Simulation summary

clean (2×2) adatom-reconstructed Si(111) surface, with rest atoms, after uptake of 7.8 Br atoms/nm², removal of one surface atom as SiBr4(g), surface area of 1.53 nm² per cell | r²SCAN+rVV10 (remark: not checked against measurements; a rebuilt layer, which a real surface needn't reach; an upper bound) | E_rem, lowest value among the sites found, any ligands sourced from the surface 4.58 eV
initially bare monoclinic WO3 (001) surface at a HF coverage of 3.7 nm⁻², removal of one surface atom as H2O(g), surface area of 1.08 nm² per cell | HSE06//r²SCAN+rVV10 (remark: not checked against measurements; an upper bound) | E_rem, lowest value among the sites found, any ligands sourced from the surface 0.98 eV
I-substituted H/4H-SiC(000-1) (one H atop each outermost C, 12.2 H per nm² replaced), removal of one surface atom as SiI4(g), surface area of 0.98 nm² per cell | r²SCAN+rVV10 (remark: not checked against measurements; a rebuilt layer, which a real surface needn't reach; an upper bound; on the hexagonally stacked one of this polytype's two terraces) | E_rem, lowest value among the sites found, any ligands sourced from the surface 0.75 eV
initially bare InP(110), after adsorbing 5.4 I per nm², removal of one surface atom as InI3(g), 1.47 nm² cell | rev-vdW-DF2//r²SCAN+rVV10 (remark: not checked against measurements; a rebuilt layer, which a real surface needn't reach; an upper bound) | E_rem, lowest value among the sites found, any ligands sourced from the surface 3.13 eV
HCl-dosed-and-adsorbed Ge(100)(2×1)-H (one H atop each dimer atom, 2.3 HCl taken up per nm²), removal of one surface atom as GeH2(g), surface area of 1.28 nm² per cell | RPBE//r²SCAN+rVV10 (remark: not checked against measurements; a rebuilt layer, which a real surface needn't reach; an upper bound) | E_rem, lowest value among the sites found, any ligands sourced from the surface 1.80 eV
clean GaAs(110) surface after uptake of 2.2 O atoms/nm², removal of one surface atom as AsO(g), surface area of 1.35 nm² per cell | RPBE//r²SCAN+rVV10 (remark: not checked against measurements; a rebuilt layer, which a real surface needn't reach; an upper bound) | E_rem, lowest value among the sites found, any ligands sourced from the surface 3.70 eV
Si0.5Ge0.5(100)-(2×1) bearing one H on each dimer atom, following adsorption of 3.3 HCl per square nanometre, removal of one surface atom as SiCl4(g), surface area of 1.23 nm² per cell | r²SCAN+rVV10 (remark: not checked against measurements; a rebuilt layer, which a real surface needn't reach; an upper bound; one random arrangement of the alloy) | E_rem, lowest value among the sites found, any ligands sourced from the surface 2.22 eV
rearranged form of fluorinated hexagonal La2O3(0001), with F, after adsorbing 3.3 HF per nm², removal of one surface atom as LaF3(g), surface area of 1.20 nm² per cell | RPBE//r²SCAN+rVV10 (remark: not checked against measurements; a rebuilt layer, which a real surface needn't reach; an upper bound) | E_rem, lowest value among the sites found, any ligands sourced from the surface 2.22 eV
Cl adsorbed on clean Pd(111), coverage 7.6 nm⁻², removal of one surface atom as PdCl2(g), surface area of 0.79 nm² per cell | RPBE//r²SCAN+rVV10 (remark: not checked against measurements; an upper bound; its electronic state is in doubt; r2SCAN+rVV10's magnetism here may be an artefact) | E_rem, lowest value among the sites found, any ligands sourced from the surface 1.17 eV
pristine GaN(10-10) after adsorption of 6.1 HBr/nm², removal of one surface atom as NH3(g), surface area of 0.99 nm² per cell | rev-vdW-DF2//r²SCAN+rVV10 (remark: not checked against measurements; an upper bound) | E_rem, lowest value among the sites found, any ligands sourced from the surface 3.54 eV
initially bare tetragonal SrTiO3(001), SrO-ended, after adsorbing 5.0 HF per nm², removal of one surface atom as H2O(g), 1.21 nm² cell | RPBE//r²SCAN+rVV10 (remark: not checked against measurements; a rebuilt layer, which a real surface needn't reach; an upper bound) | E_rem, lowest value among the sites found, any ligands sourced from the surface 0.92 eV
initially clean cubic TaN(100) after adsorption of 10.4 O atoms per nm², removal of one surface atom as Ta(g), surface area of 0.77 nm² per cell | r²SCAN+rVV10 (remark: not checked against measurements; a lower structure may exist; a rebuilt layer, which a real surface needn't reach; an upper bound; r2SCAN+rVV10's magnetism here may be an artefact; the slab may be too thin; the starting surface has a lower form) | E_rem, lowest value among the sites found, any ligands sourced from the surface 10.37 eV
OH/H2O-terminated AlN(0001) (3:1, one ligand on every top Al) after HCl adsorption at 4.0 nm⁻², removal of one surface atom as AlCl3(g), surface area of 1.00 nm² per cell | HSE06//r²SCAN+rVV10 (remark: not checked against measurements; a rebuilt layer, which a real surface needn't reach; an upper bound; the polar slab has an unscreened field; the starting surface has a lower form) | E_rem, lowest value among the sites found, any ligands sourced from the surface 3.12 eV
initially bare (110) surface of rutile GeO2 after exchanging 2.8 oxygen atoms per square nanometer for 2 chlorine atoms apiece, removal of one surface atom as GeCl4(g), surface area of 1.07 nm² per cell | rev-vdW-DF2//r²SCAN+rVV10 (remark: not checked against measurements; an upper bound; sensitive to the slab's thickness) | E_rem, lowest value among the sites found, any ligands sourced from the surface 2.19 eV
clean HfN(100) surface after uptake of 7.4 F atoms/nm², removal of one surface atom as HfF4(g), surface area of 0.81 nm² per cell | r²SCAN+rVV10 (remark: not checked against measurements; an upper bound; r2SCAN+rVV10's magnetism here may be an artefact) | E_rem, lowest value among the sites found, any ligands sourced from the surface 4.96 eV
O adsorbed on clean Ir(111), coverage 7.9 nm⁻², removal of one surface atom as IrO3(g), surface area of 0.76 nm² per cell | rev-vdW-DF2//r²SCAN+rVV10 (remark: not checked against measurements; an upper bound) | E_rem, lowest value among the sites found, any ligands sourced from the surface 5.59 eV